Calculated properties

B2GP-PLYP-D3(BJ)//ωB97X-D3(BJ) run on gas-phase dissociative ionization e⁻ + Al(EtCp)Me2 → AlMe2 + EtCp⁺ + 2 e⁻ (remark: not checked against measurements; a ground state's spin is unsure) finished: Eth (thermochemical, 0 K) = 11.16 eV
CCSD(T)//ωB97X-D3(BJ) run on IrF2⁻ formation by electron attachment to gas-phase IrF3 with loss of a neutral fluorine atom (remark: not checked against measurements) finished: Eth (thermochemical, 0 K) = 0.29 eV
r²SCAN-D4//ωB97X-D3(BJ) run on gas-phase ion-pair formation e⁻ + ZnEt(OMe) → Zn(OMe)⁻ + C2H5⁺ + e⁻ (remark: not checked against measurements) finished: Eth (thermochemical, 0 K) = 9.40 eV
PBE0-D3(BJ)//ωB97X-D3(BJ) run on gas-phase dissociative electron attachment e⁻ + RuMeF → RuMe + F⁻ (remark: not checked against measurements) finished: Eth (thermochemical, 0 K) = 1.27 eV
ωB97M-V//ωB97X-D3(BJ) run on gas-phase dissociative ionization e⁻ + Rh(Me-amd)(CO) → Rh(CO) + Me-amd⁺ (rearranged) + 2 e⁻, Me-amd: N,N'-dimethylacetamidinato (remark: not checked against measurements) finished: Eth (thermochemical, 0 K) = 11.20 eV
ωB97M-V//ωB97X-D3(BJ) run on the gas-phase dissociative ionization e⁻ + ZrCl3I → ZrCl3⁺ + I + 2 e⁻ (remark: not checked against measurements) finished: Eth (thermochemical, 0 K) = 11.13 eV
PBE0-D3(BJ)//ωB97X-D3(BJ) run on the gas-phase dissociative electron attachment e⁻ + MoI5 → MoI4⁻ + I (remark: not checked against measurements) finished: Eth (thermochemical, 0 K) = -2.24 eV
B2GP-PLYP-D3(BJ)//ωB97X-D3(BJ) run on Ir–F bond scission on electron attachment to gas-phase IrF giving Ir⁻ and neutral F (remark: not checked against measurements; includes a large, rough spin-orbit shift) finished: Eth (thermochemical, 0 K) = 2.49 eV